First-principles data

crystal & case & functional & remark & result \\
\hline
amorphous In-Ga-O with In:Ga = 3:1 & O atom (bonded to 2 In and 1 Ga; 3.05 Å from the defect) at an O vacancy holding one H (charge +1; as H on metal; the missing O was bonded to 3 In and 1 Ga; nearest metals Ga at 1.8 Å, In at 2.3 Å, In at 2.4 Å, In at 2.8 Å and In at 3.7 Å) & DFT (r2SCAN) & such values missed their lab check; a learned potential made the glass & nuclear quadrupole coupling constant C_Q of ¹⁷O 4.81 MHz; electric field gradient asymmetry parameter 0.80 \\
amorphous InGaZnO4 of low density (4.75 g/cm³) & O atom (bonded to 3 In and 1 Ga at 1.92 to 2.41 Å), defect-free, quenched sample 5 & HSE06 on r²SCAN geometries & such values missed their lab check; a learned potential made the glass & nuclear quadrupole coupling constant C_Q of ¹⁷O -3.07 MHz \\
amorphous 5:1:3 indium-gallium-zinc oxide & O atom (bonded to 3 In and 1 Zn; 3.38 Å from the defect) at interstitial H (charge +1; as a hydroxyl; nearest metals Zn at 2.2 Å, Ga at 2.5 Å, In at 2.7 Å, In at 2.7 Å and In at 2.7 Å) & DFT (r2SCAN) & such values missed their lab check; a learned potential made the glass; the structure isn't a minimum in HSE06 & nuclear quadrupole coupling constant C_Q of ¹⁷O 2.14 MHz; electric field gradient asymmetry parameter 0.53 \\
amorphous 4:2:3 indium-gallium-zinc oxide & O atom (bonded to 2 In and 1 Ga; 3.29 Å from the defect) at interstitial H (charge -1; as H on metal; nearest metals In at 2.0 Å, In at 2.0 Å, In at 2.3 Å, Zn at 3.0 Å and Zn at 3.0 Å) & LAK on r²SCAN geometries & such values missed their lab check; a learned potential made the glass; usually not the lowest form at this charge; includes a lasting rearrangement of the glass & nuclear quadrupole coupling constant C_Q of ¹⁷O 3.68 MHz \\
amorphous 2:1:1 indium-gallium-zinc oxide & O atom (of a hydroxyl; neighbours In at 2.20 Å (which has 5 O), In at 2.27 Å (6 O), In at 2.42 Å (6 O); H at 0.970 Å; 0.97 Å from the defect) at interstitial H (charge +1; as a hydroxyl; nearest metals In at 2.6 Å, In at 2.7 Å, In at 2.7 Å, Zn at 2.8 Å and Ga at 3.2 Å) & DFT (r2SCAN) & such values missed their lab check; a learned potential made the glass & nuclear quadrupole coupling constant C_Q of ¹⁷O -6.21 MHz; electric field gradient asymmetry parameter 0.84 \\
amorphous Ga2O3 & O atom (bonded to 3 Ga; 1.92 Å from the defect) at an O vacancy (charge +2; the missing O was bonded to 4 Ga; nearest metals Ga at 2.1 Å, Ga at 2.2 Å, Ga at 2.3 Å, Ga at 2.4 Å and Ga at 3.3 Å) & HSE06 on r²SCAN geometries & such values missed their lab check; a learned potential made the glass & nuclear quadrupole coupling constant C_Q of ¹⁷O 4.12 MHz \\
amorphous 1:2:1 indium-gallium-zinc oxide & O atom (bonded to 2 Ga and 1 Zn; 3.27 Å from the defect) at interstitial H (charge -1; as H on metal; nearest metals Zn at 1.6 Å, In at 2.2 Å, Ga at 2.2 Å, Ga at 3.3 Å and Zn at 3.6 Å) & LAK on r²SCAN geometries & such values missed their lab check; a learned potential made the glass; usually not the lowest form at this charge; includes a lasting rearrangement of the glass & nuclear quadrupole coupling constant C_Q of ¹⁷O 3.80 MHz \\
amorphous In-Zn-O with In:Zn = 5:1 & O atom (bonded to 3 In and 1 Zn; 3.50 Å from the defect) at interstitial H (charge -1; as H on metal; nearest metals In at 1.8 Å, In at 2.6 Å, In at 2.7 Å, In at 3.0 Å and In at 3.1 Å) & HSE06 on r²SCAN geometries & such values missed their lab check; a learned potential made the glass; usually not the lowest form at this charge; the sign means little, as η is near 1 & nuclear quadrupole coupling constant C_Q of ¹⁷O -2.06 MHz \\